DFT results

SiMe4 adsorbed on chlorinated rutile TiO2(110), with 2.6 terminal Cl and 2.6 bridging Cl per nm², molecular adsorbate, areal density 0.87 nm⁻² by r2SCAN+rVV10 (remark: at best metastable, as a reacted form is lower in r2SCAN+rVV10) -> E_def(surface) 0.11 eV, energy cost of distorting the adsorbate from its free geometry to its adsorbed geometry 0.08 eV, adsorbate-slab interaction energy, excluding deformation energies -0.83 eV, nonlocal dispersion component of E_ads -0.42 eV
ZnEt2 adsorbed on GaN(0001), with three F for every four top Ga atoms, molecular adsorbate, areal density 0.95 nm⁻² by r2SCAN+rVV10 (remark: the slab has an unscreened polarization field; at best metastable, as a reacted form is lower in r2SCAN+rVV10; a bond of the surface opens) -> E_def(surface) 1.98 eV, energy cost of distorting the adsorbate from its free geometry to its adsorbed geometry 1.82 eV, adsorbate-slab interaction energy, excluding deformation energies -6.31 eV, nonlocal dispersion component of E_ads -0.61 eV
GaEt3 adsorbed on 4H-SiC(0001), with one H on each top Si atom, coverage 1.02 per nm², intact by r2SCAN+rVV10 -> E_def(surface) 0.00 eV, energy cost of distorting the adsorbate from its free geometry to its adsorbed geometry 0.01 eV, adsorbate-slab interaction energy, excluding deformation energies -0.54 eV, nonlocal dispersion component of E_ads -0.43 eV
CF4 on the Ge(100)-(2×1):Cl surface, one Cl on every dimer atom, molecular adsorbate, areal density 0.78 nm⁻² by r2SCAN+rVV10 -> E_def(surface) 0.00 eV, energy cost of distorting the adsorbate from its free geometry to its adsorbed geometry 0.00 eV, adsorbate-slab interaction energy, excluding deformation energies -0.15 eV, nonlocal dispersion component of E_ads -0.11 eV, ZPE change on adsorption 0.01 eV, harmonic wavenumber of the highest-frequency adsorbate mode 1240 cm-1